First-principles data

Task: estimate the PBEsol result for CuGa2AsTe2 (space group I-4m2).
Answer: E_f -0.2 eV per atom

Q: What does HSE06 give for monoclinic Sr4BaN2Se2 (space group C2/m, #12)?
A: The calculated band-gap energy is 1.6 eV.

Q: What does LDA give for tetragonal Pt5ScS (space group P4/mmm, #123)?
A: The E_f is -0.6 eV per atom.

Q: What does HSE06 give for tetragonal Sn2YZn (space group I4/mmm, #139)?
A: The lowest q = 0 optical phonon frequency ν_opt (minus sign if imaginary) is 35.78 cm^-1.